Calculated properties

YBa2O3F (P4/nmm, no. 129) by HSE06 → lowest optical phonon frequency at Γ (imaginary shown as negative) -28.27 cm^-1